With r²SCAN+rVV10, we obtain for a slab model of the monoclinic ZrO$_{2}$ (111) surface (P21/c, free-standing, 6 cation layers) (bare, defects per 49 Å²: 2 Y on Zr and 1 V_O, dopant position: cation layer 1 (surface)) (remark: not checked against measurements) a mean CN_eff(Y) of 5.4, an average bond length around yttrium of 2.283 angstrom, an average Bader charge of Y of 2.25 e, a closest Y···Y contact distance of 3.63 angstrom, a minimum distance r$_{min}$ from Y to the O vacancy site of 1.97 angstrom and a bond-vector change averaged over bonds far from the dopants of 0.01 angstrom.

Calculations on Ta at the Zn position in ordered ZnSe$_{0.25}$S$_{0.75}$ (P$\bar{4}$3m, No. 215) (ordered phase of the alloy) with hybrid DFT (HSE06) yield a q$_{max}$ (stable charge states) of 3 e.

With TASK on r²SCAN geometries, we obtain for BP (F-43m) with a substitutional selenium concentration of 1.3×10²¹ cm⁻³ (3.12% of the phosphorus sublattice) (periodic dopants in charge state q = 0, undoped lattice parameters from r2SCAN, w/o SOC) (remark: not checked against measurements) an E$_{F}$ − E$_{CBM}$ of 0.305 eV.

Calculations on Cu at the B position in cubic boron nitride (charge -1, spin 1/2, about Cs symmetry, nucleus: B with 4 N at 1.51 to 1.59 Å, 2.58 Å from the atom with the most spin, mean of 2 alike, the lower in isotropic coupling's size of 2 such) with hybrid DFT (HSE06) yield a ¹¹B quadrupolar coupling constant C$_{Q}$ of -0.59 MHz, an asymmetry parameter η of 0.38, a N↑ − N↓ in the atom's Voronoi cell of 0.001 electrons, a s contribution to the site's PAW-sphere spin magnetisation of -0.001 electrons and a net p-electron spin within the atom's projector augmented-wave sphere of -0.002 electrons.

Calculations on a Ga atom (bonded to 4 O at 1.83 to 1.88 Å) (the lower in coupling of 2 such) in amorphous In-Ga oxide (In:Ga = 1:5) (defect-free, quenched sample 5) with DFT (r2SCAN) (remark: such values missed their lab check; a learned potential made the glass) yield a quadrupole interaction constant C_Q of the ⁷¹Ga nucleus of -16.2 MHz and an electric field gradient asymmetry parameter of 0.77.

Calculations on a pair made of a H interstitial defect and In at the Sn position in rutile stannic oxide (charge +1, spin 1/2, about C1 symmetry, nucleus: Sn with 6 O at 2.04 to 2.09 Å, 4.78 Å from the atom with the most spin) with hybrid DFT (HSE06) yield a N↑ − N↓ in the atom's Voronoi cell of 0.000 electrons and a d contribution to the site's PAW-sphere spin magnetisation of 0.001 electrons.

Calculations on hexagonal 2H-MoSe$_{2}$ (P63/mmc) with Mo sites 4.17% occupied by Ti (6.7×10²⁰ dopants/cm³) (bulk layered material, ordered neutral dopants, lattice constants fixed at pristine r2SCAN+rVV10 values, SOC neglected) with TASK on r²SCAN+rVV10 geometries (remark: not checked against measurements; its carriers are neither clearly free nor bound) yield a shift with doping of the lowest-lying state of the split conduction band minimum (CBM) of 0.004 eV, an unfolding weight of the lowest-energy CBM sublevel of 42 %, a shift with doping of the next-to-lowest level of the split conduction band minimum (CBM) of 0.079 eV and a spectral weight of the second-lowest level formed by splitting of the conduction band edge E$_{c}$ of 52 %.

Calculations on AlH$_{2}$* + NiCl$_{2}$* → AlH$_{2}$Cl* + NiCl* on NiAl(100) (Al termination) with harmonic transition-state theory on r²SCAN+rVV10//rev-vdW-DF2 (remark: the same calculation in rev-vdW-DF2 missed its lab check on barriers) yield a log10 of the forward rate constant in s⁻¹ at 200 °C, per site at unit coverages of 8.6, a log10 of the forward rate constant in s⁻¹ at 300 °C, per site at unit coverages of 9.2 and a log10 of the forward rate constant in s⁻¹ at 400 °C, per site at unit coverages of 9.6.

With DFT (r2SCAN), we obtain for Nb on Ag's site at the intrinsic stacking fault on (111) in Ag (Fm-3m) a magnetic moment of Nb at the site nearest the fault plane of 1.59 μ_B and a μ(Nb) far from the fault of 1.46 μ_B.

Calculations on a pair made of Cl at the O position and Al at the Zr position in monoclinic zirconium oxide (charge state 0, at the O site coordinated by 3 Zr at 2.05–2.16 Å) with DFT (r2SCAN) yield a mean Bader charge on 2 O atoms at 2.1 Å from the defect centre of -1.39 e, a net Bader charge of one oxygen atom located 2.3 Å from the centre of the defect of -1.44 e, a net Bader charge of one oxygen atom located 2.4 Å from the centre of the defect of -1.44 e, a net Bader charge of one oxygen atom located 2.7 Å from the centre of the defect of -1.29 e, a net Bader charge of one oxygen atom located 3.0 Å from the centre of the defect of -1.45 e and a net Bader charge of one zirconium atom located 3.2 Å from the centre of the defect of 2.65 e.

Calculations on N_i at the threading screw dislocation (b = c) in AlN (aluminum nitride) (P6$_{3}$mc, No. 186) (screw dislocation, b = [0001], line parallel to b, lowest-energy core configuration found, 1 defect per 10.0 Å of dislocation length) with HSE06 on r²SCAN geometries (remark: the same calculation in r2SCAN missed its lab check in Si) yield a dislocation binding energy for a Fermi level 1.8 eV above the valence band maximum, positive if attractive of 5.24 eV and a dislocation binding energy for a Fermi level 3.94 eV above the valence band maximum, positive if attractive of 5.00 eV.

Calculations on the reaction Sc(acac)3* → Sc(CH3C(O)CHC(CH2)O)(acac)2* + H* on Sc/Si-terminated ScSi(010) (axes c < a < b) (acac: acetylacetonate) with optB88-vdW//rev-vdW-DF2 (remark: the same calculation in rev-vdW-DF2 missed its lab check) yield a forward activation barrier from the adsorbed reactant of 0.76 eV and a transition-state energy relative to the gas-phase reactant of -5.08 eV.